Computed values

compound  symmetry  theory  formation energy per atom [eV atom⁻¹]  measured
rhombohedral Cs3Cr2Br9  No. 160  PBE  -1.3  -
cubic PtCuBe2  No. 225  LDA  -0.5  -
cubic Sr2ScUO6  No. 225  r²SCAN+U  -3.5  -
hexagonal Hf6Re  No. 194  r2SCAN  0.0  -
monoclinic LiCo2O4  No. 13  r²SCAN+U  -1.4  -
triclinic La4CuMn3O12  No. 2  r2SCAN  -2.9  -
tetragonal potassium hypochromate  No. 121  r²SCAN+U  -1.9  -
orthorhombic bismuth triiodide  No. 62  r²SCAN+D4  -0.4  BiI3 (R-3): formation enthalpy -150 kJ/mol (298 K)
TaSe3  P63/mcm  r²SCAN+rVV10  -0.5  -
monoclinic FeNbI4F2  No. 12  r2SCAN  -1.3  -
rhombohedral KSi2O4Cl  No. 166  r²SCAN+rVV10  -2.8  -
zinc oxide  -  PBE  -1.4  formation enthalpy -350.5 kJ/mol (wurtzite, 298.15 K)
rhombohedral calcium hexafluoroplumbate  No. 148  r2SCAN  -2.9  -
orthorhombic CdBeTe2  No. 33  r2SCAN  -0.5  -
monoclinic Cu2BH3S4  No. 8  HSEsol  -0.3  -
cubic Hf4Ir7Si6  No. 229  r2SCAN  -1.0  -
cubic IrSn  No. 198  PBE  0.0  -
hexagonal cadmium carbonate  No. 190  r2SCAN  -1.4  CdCO3 (R-3c): formation enthalpy -1.556 eV/atom
TiMn4Co10Ge5  I4/m  r2SCAN  -0.3  -
monoclinic MnSb2S4  -  r²SCAN+rVV10  -0.5  -
FeSiF6  C2  r²SCAN+U  -3.1  -
orthorhombic dimolybdenum carbide  No. 58  PBE  -0.1  Mo2C (hexagonal, P63/mmc): formation enthalpy -11 kcal/mol
monoclinic K2Ba2W3O12  No. 5  r2SCAN  -2.6  -
tetragonal KIr4As3  No. 123  r2SCAN  -0.3  -
triclinic BaMn2F8  No. 2  r²SCAN+rVV10  -3.2  -
hexagonal ScRhB  No. 189  r2SCAN  -0.8  -
Fe5CoGe6  P2/m  r2SCAN  0.0  -
triclinic Fe3AsO6  No. 1  r2SCAN  -1.4  -
rhombohedral GeCH3F3  No. 160  rev-vdW-DF2  -1.3  -
tetragonal Ce2Al7Sb10  No. 115  PBE  -0.3  -
cubic Gd2IrTl2  No. 224  r2SCAN  -0.2  -
MgMn2O4  I41/a  r²SCAN+U  -2.3  -